Computed values

## rhombohedral SrLu2HfO6 (space group #148)
GGA-PBEsol results
me*: 0.43 m_0

## tetragonal V5S4 (space group #87)
PBEsol+DMFT results
largest persistent d-electron local moment in the paramagnet: 0.225 Bohr magnetons
largest unscreened (instantaneous) d-shell local moment: 1.858 Bohr magnetons
m*/m_band: 1.311

## trigonal CaLa2Se3 (space group #164)
SevenNet-0 (machine-learned potential) results
enthalpy of formation: -1.98 eV per atom

## tetragonal BaV2HfO6 (space group #123)
HSE results
magnetic moment: 0.40 μB/atom

## rhombohedral PdPt2Si4 (space group #166)
MACE-MPA-0 (machine-learned potential) results
enthalpy of formation: -0.49 eV per atom

## NiSnN2 (space group I-42d)
GGA-PBEsol results
enthalpy of formation: 0.34 eV per atom

## monoclinic ZnWSe4 (space group #9)
GGA-PBEsol results
remark: doubtful: the gap is so narrow that the bands may be crossed or inverted
calculated bandgap energy: 0.09 eV

## trigonal PbMgZnSe3 (space group #156)
r²SCAN results
orientationally averaged effective hole mass (harmonic average): 0.677 m_0

## monoclinic Sr2FeNbO6 (space group #12), +2.4% [010] uniaxial strain
HSE results
remark: not the ground state
V/N: 12.6 Å^3/atom

## C4H8N2Se4 (space group C2/m)
rVV10 results
frequency of the lowest Γ-point optical mode (negative values denote imaginary frequencies): 28.76 cm-1

## orthorhombic CBrN (space group #59)
HISS results
calculated minimum direct energy gap: 6.907 eV

## orthorhombic LaMnSi2 (space group #63)
GGA-PBEsol results
electronic DOS in a window of about ±0.2 eV centered on the Fermi energy: 0.441 states/eV per atom
spin polarization P close to the Fermi level: -21.65 %
Hill shear modulus: 75.16 GPa
E_VRH: 185.4 GPa
largest on-site spin moment: 1.829 Bohr magnetons
Poisson's ratio νH in the Hill approximation: 0.234
experiment: ordered moment = 2.07 μB (TbFeSi2 type, for Mn, neutron diffraction)

## monoclinic Sb8Se5STe6 (space group #8), uniaxial ε_[100] = +3%, ε⊥ = 0
HSE06+D3(BJ) results
calculated bandgap energy: 0.72 eV

## monoclinic Te2SeSO8 (space group #8), -1.6% [100] uniaxial strain
GGA-PBEsol results
strain-induced change in total energy: 1.249 meV atom⁻¹
applied uniaxial stress (σ > 0 for tension): -1.316 GPa

## hexagonal FeTe (space group #194)
r2SCAN+SOC results
electronic DOS in a window of about ±0.2 eV centered on the Fermi energy: 0.895 states/eV per atom
largest on-site spin moment: 2.843 Bohr magnetons
max. abs. orbital moment on a single atom: 0.054 Bohr magnetons
experiment: FeTe (P4/nmm): ordered moment = 2.3 μB (for Fe, approximate)

## monoclinic Pt5Cu7 (space group #8), +3% (001) biaxial strain, out-of-plane dimension fixed
GGA-PBEsol results
electronic DOS in a window of about ±0.4 eV centered on the Fermi energy: 0.694 states/eV per atom
strain-induced change in total energy: 28.83 meV atom⁻¹
average of the two in-plane principal stresses (tension taken as positive): 11.25 GPa